Calculated properties

ωB97X-D3(BJ) gives gaseous SiBr2⁺ (doublet, cation of: dibromosilylene) a distance between the central Si atom and a coordinating Br atom of 2.117 Å and an angle Br-Si-Br of 122 °.
HISS predicts that an O vacancy near the interface of the (001) face of monoclinic HfO2 on amorphous SiO2 (1.9 Å into the amorphous SiO2 from interface 2, at a site bonded to 2 Si) (remark: one site in one model; a nearby site is lower; a lower state of another sort isn't counted; the same calculation in HSE06 missed its lab check) has an effective electron correlation energy, U_eff, of the defect in charge state +1 of -3.08 eV.
HSE06 + Boltzmann transport with a constant mean free path gives fluorite-type NbH2 (Fm-3m, No. 225) (r2SCAN structure) (remark: not checked against measurements) an orbital MR (B ⊥ I, Bλ = 100 T nm, three-axis average) of 0.46 %, an orbital MR (B ⊥ I, Bλ = 1000 T nm, three-axis average) of 14 %, a longitudinal orbital MR ratio [ρ(B) − ρ(0)]/ρ(0) at Bℓ = 100 T nm, three-axis mean of 0.11 % and a longitudinal orbital MR ratio [ρ(B) − ρ(0)]/ρ(0) at Bℓ = 1000 T nm, three-axis mean of 3.5 %.
transition-state theory on ωB97M-V//r2SCAN+rVV10 with a CCSD(T) cluster correction gives the reaction N-H* + SiMe3Cl → N-SiMe3* + HCl (first ligand exchange) on (0001) surface of β-Si3N4 covered by 6.0 NH2 and 6.0 NH per nm² (1.50 nm² cell) (remark: r2SCAN+rVV10 missed its lab check on barriers) a log10 k_ads→TS (k in s⁻¹) at 300 °C of 2.4 and a log10 k_ads→TS (k in s⁻¹) at 400 °C of 3.6.
ωB97M-V/SMD//B3LYP-D4 gives the Si–O bond-breaking reaction of the SiO2 model cluster SiF3-OSiH3 with HF and HCl in water (3 further explicit waters, etchant at 1 mol/L, its parts already together, an alternative to the lowest path found, associative path) (remark: this method missed its lab check) a ΔG‡(25 °C, largest rise from reactants or any earlier minimum) of 46.5 kJ mol⁻¹.
r2SCAN meta-GGA predicts that P at an interstitial site (P_i) in cubic diamond (C) (remark: the spin is unsure; a lower state may be missing) has a number of unpaired electrons in the +1 charge state of 0.0, a number of unpaired electrons in the 0 charge state of 1, a number of unpaired electrons in the -1 charge state of 0.0 and a m_loc(P), q = 0, PAW-sphere projection of 0.00 Bohr magnetons.
PBEsol ΔSCF on r2SCAN+rVV10 geometries predicts that a C atom (in C4H10NSi; bonded to 3 H and C) of reacted SiH3(NEt2) (split into C4H10NSi (on Ru) and 3 × H (on Ru)) on bare Ru(0001) (coverage 0.99 per nm²) (remark: its lab check passed, but had no case like this; other products may be lower; the hole is probably overscreened in this small cell; a charge-transfer final state, so the main line may lie higher) has an EB(C 1s) (EF = 0, calibrated to one experimental line) of 285.04 eV.
transition-state theory on optB88-vdW//r2SCAN+rVV10 predicts that (cyclopentadienyl)tris(dimethylamido)hafnium adsorbed on a full inhibitor layer of 1,2,4-triazole (bound by triazole → C2H3N3*; 2.7 per nm²) on clean (110) surface of tungsten (1.48 nm² cell, gas at 10 Pa) (remark: not checked against measurements; with estimated vibrations) has a log10 of the equilibrium site occupancy (fraction of sites) by the intact molecule at 250 °C, neglecting reactions of -2.9.
r2SCAN meta-GGA gives a Ga atom (with a share of the trapped electrons; neighbours O at 1.82, 1.88 and 1.91 Å; nearest metal Zn at 2.57 Å; 1.77 Å from the defect) at an O vacancy (charge 0; the missing O was bonded to 2 Ga and 2 Zn; nearest metals Zn at 1.7 Å, Ga at 1.8 Å, Ga at 1.8 Å, Zn at 2.6 Å and Zn at 3.1 Å) in gallium zinc oxide (amorphous, 1 Ga per 1 Zn) (remark: such values missed their lab check; a learned potential made the glass) a ⁷¹Ga quadrupole coupling constant (C_Q) of -11.6 MHz and an EFG asymmetry parameter η of 0.52.
rev-vdW-DF2 gives an ordered monolayer of the phosphonic acid C6H7O3P (R-PO(OH)2 → RPO3* + H2, R = phenyl) on pristine (111) facet of Cu (remark: not checked against measurements; a small difference, which magnifies errors; at one density or more, includes a rearrangement of the surface; at one density or more, without spin, though the layer may be magnetic) an energy change per molecule added on taking the packing density from 4.55 to 5.21 per nm² (negative if energy is released) of 6.0 eV.
r2SCAN meta-GGA predicts that interstitial F in amorphous In-Ga-Zn-O with an In:Ga:Zn atomic ratio of 2:3:1 (charge -1, as a fluoride ion, with F bonded to Ga at 2.02 Å, Zn at 2.11 Å) (remark: a learned potential made the glass) has a highest defect-mode frequency in the harmonic, fixed-host approximation of 348 cm⁻¹ and a q_Bader of that F of -0.81 e.
ωB97M-V//PBE0-D3(BJ) predicts that the gas-phase reaction CH3CH(CH3)NC(CH3)NC(CH3)CH3 → CH3C(CH3)NC(CH3)N + CH3CHCH3 (remark: not checked against measurements) has an enthalpy of reaction at 298 K of 320.1 kJ mol⁻¹.
B3LYP-D4/C-PCM gives the first-formed intermediate in the aqueous reaction of HF2⁻ with the In2O3 model cluster InF2(H2O)-OIn(OH)2(H2O) that breaks the indium–oxygen bond (3 further explicit waters, etchant at 1 mol/L, a path on which the metal first binds the new group; at this point: with the bond whole and a new group other than water on the metal) an In–O distance to the leaving group of 2.184 Å.
ωB97M-V//ωB97X-D3(BJ) predicts that the gas-phase dissociative electron attachment e⁻ + CH2NHMe → MeN=CH2 + H⁻ (parent molecule: methylaminomethyl radical) (remark: not checked against measurements) has a thermochemical reaction threshold ΔE(0 K) of 0.75 eV.
scalar-relativistic PBE0 gives the isolated neutral N–Nb diatomic system (lowest electronic state found, head-on collision, by centre-of-mass energy) (remark: not checked against measurements) a minimum interatomic separation R_min in a collision at 1 eV of 1.271 Å, a minimum interatomic separation R_min in a collision at 3 eV of 1.236 Å, a minimum interatomic separation R_min in a collision at 10 eV of 1.148 Å, a minimum interatomic separation R_min in a collision at 30 eV of 1.011 Å, a minimum interatomic separation R_min in a collision at 100 eV of 0.820 Å and a minimum interatomic separation R_min in a collision at 300 eV of 0.627 Å.
PBEsol on HSE06 geometries predicts that the vacancy–Ge complex (VC–GeSi) in 4H-SiC (4H polytype, charge -1, spin 1/2, on the hexagonal site of C and the hexagonal site of Si, about C1 symmetry, nucleus: Si with 3 C at 1.89 to 2.00 Å and 1 Si at 2.56 Å, 3.07 Å from the atom with the most spin) (remark: the isotropic part lacks core polarization) has a ²⁹Si isotropic hyperfine coupling constant of -51.4 MHz and a b(²⁹Si) (A∥ = a + 2b) of -4.88 MHz.
rev-vdW-DF2 gives 7L WSe2 (AbA BcB CaC AbA BcB CaC AbA) (sites lettered from the bottom, anions in capitals) (remark: not checked against measurements) an out-of-plane distance between the interfacial atomic planes of layers 1 and 2 from the bottom of 3.180 Å, an out-of-plane distance between the interfacial atomic planes of layers 2 and 3 from the bottom of 3.179 Å, an out-of-plane distance between the interfacial atomic planes of layers 3 and 4 from the bottom of 3.179 Å, an out-of-plane distance between the interfacial atomic planes of layers 4 and 5 from the bottom of 3.179 Å, an out-of-plane distance between the interfacial atomic planes of layers 5 and 6 from the bottom of 3.179 Å and an out-of-plane distance between the interfacial atomic planes of layers 6 and 7 from the bottom of 3.181 Å.
scalar-relativistic r2SCAN predicts that the isolated neutral Te–Xe diatomic system (lowest electronic state found) has a ΔE from the lowest to the next-lowest electronic configuration found at R = 0.35 Å of 0.85 eV, a ΔE from the lowest to the next-lowest electronic configuration found at R = 0.4 Å of 0.58 eV, a ΔE from the lowest to the next-lowest electronic configuration found at R = 0.6 Å of 0.35 eV, a ΔE from the lowest to the next-lowest electronic configuration found at R = 0.7 Å of 0.78 eV, a ΔE from the lowest to the next-lowest electronic configuration found at R = 0.8 Å of 0.38 eV and a ΔE from the lowest to the next-lowest electronic configuration found at R = 0.9 Å of 0.12 eV.
rev-vdW-DF2//r2SCAN+rVV10 predicts that the reaction H(g) → H(surface) on H-adsorbed NiSi(010) (10.6 atoms/nm² on the bare surface, Pnma setting with b shortest) (1.13 nm² cell) (remark: not checked against measurements; a rebuilt layer, which a real surface needn't reach; the starting surface has a lower form) has a mean ΔE_rxn from zero up to this coverage of -2.77 eV.
DFT (PBEsol) predicts that the Ruddlesden-Popper phase Ca3Ti2O7 (stress-free, space group Cmc21) (remark: not checked against measurements) has a lowest zone-center optical phonon frequency of the 24-atom cell without LO-TO splitting of 105 cm⁻¹ and a maximum optical phonon frequency at Γ (24-atom cell, LO–TO splitting neglected) of 787 cm⁻¹.
r2SCAN meta-GGA gives a Mg dopant on a Ti site (MgTi) in tetragonal PbTiO3 a number of unpaired electrons in the -1 charge state of 1 and a number of unpaired electrons in the -2 charge state of 0.0.
CCSD(T)//ωB97X-D3(BJ) gives the gas-phase dipolar dissociation e⁻ + Ir(CO)(N2) → Ir(N2)⁻ + CO⁺ + e⁻ (remark: not checked against measurements; a ground state's spin is unsure) a thermochemical reaction threshold ΔE(0 K) of 15.44 eV.
r2SCAN (VASP) predicts that Si-site Sn at the (111) ISF in Si (Fd-3m, No. 227) (charge 0) has a V_rel (far from the fault) of 11.6 Å3.
ωB97X-D3(BJ) gives gaseous TiCl(OEt)⁺ (doublet, cation of: chloro(ethoxo)titanium) a Ti–Cl distance of 2.166 Å, a Ti–O distance of 1.704 Å and an angle subtended at Ti by Cl and O of 128 °.